DFT results

RuIr₃Co (space group No. 12) | DFT-r2SCAN | density of states N(E) averaged over approximately E_F ± 0.2 eV: 0.901 states/eV per atom | spin polarization ratio near the Fermi energy: -6.86 % | largest local magnetic moment (spin contribution): 2.027 μ_B
Ti₃Ta₂NbRu₆ (space group No. 107), neutral antisite Ru on the Ti sublattice (site 3 of 3), 24-atom supercell | DFT-HSE06 | density of states N(E) averaged over approximately E_F ± 0.4 eV: 0.331 states/eV per atom
TiWCoPtSi₄ (space group No. 8) | DFT-r2SCAN | formation energy: -0.32 eV atom⁻¹
Co3Ga2Al (space group P4/mmm), neutral N interstitial, 24-atom cell, from the pure elements | DFT-PBEsol | E_f: 2.11 eV